Calculated properties

At the rVV10 level, C30H12S4 [#2] shows a formation energy from the elements of 0.0 eV atom⁻¹.